At the GGA-PBE level, AgCuGa in I4mm shows a formation energy of 0.00 eV/atom.
At the LDA level, In3GaSe4 in P3m1 (remark: doubtful: it includes the strain energy of another functional's geometry) shows a formation energy of -0.50 eV/atom.
At the PET-MAD-S 1.6 (machine-learned potential) level, Cd$_{2}$PCl in P3m1 shows a formation energy of -0.52 eV/atom.
According to revPBE, InAlO$_{3}$ in R3c (remark: doubtful: it includes the strain energy of another functional's geometry) has a formation energy of -2.01 eV/atom.
At the WC level, SrZn$_{5}$ in P6/mmm shows a formation energy of -0.22 eV/atom.
According to LDA, AlB$_{5}$N$_{6}$ in P3m1 (remark: doubtful: it includes the strain energy of another functional's geometry) has a formation energy of -1.37 eV/atom.
At the LDA level, Pb$_{4}$SnSe$_{5}$ in I4/mmm shows a formation energy of -0.57 eV/atom.
At the GGA-PBE level, DyMn$_{9}$Ge$_{2}$ in I4$_{1}$/amd shows a formation energy of -0.03 eV/atom.
According to SevenNet-l3i5+D3(BJ) (machine-learned potential), H$_{2}$O in Cmc2$_{1}$ has a formation energy of -1.07 eV/atom. Experimentally, H2O (ice, P63/mmc) has a formation enthalpy of -292.72 kJ/mol, or -1.0113 eV/atom (298 K).
According to revPBE, Sn2SeTe in R-3m has a formation energy of -0.32 eV/atom.
According to GGA-PBEsol, GePbC in P3m1 has a formation energy of 0.87 eV/atom.
At the GGA-PBE level, Pb2NbSnO6 in P4/mmm shows a formation energy of -1.64 eV/atom.
According to GGA-PBEsol, YGaTe$_{2}$H$_{2}$ in Pmm2 has a formation energy of -0.41 eV/atom.
At the PBEsol+SOC level, SnSi3C4 in P3m1 (remark: doubtful: it includes the strain energy of another functional's geometry) shows a formation energy of 0.12 eV/atom.
At the PBE+rVV10L level, SnPb$_{3}$Se$_{4}$ in Pm$\bar{3}$m shows a formation energy of -0.54 eV/atom.
According to LDA, ScPd$_{4}$AuZn$_{2}$ in R$\bar{3}$m (remark: doubtful: it includes the strain energy of another functional's geometry) has a formation energy of -0.60 eV/atom.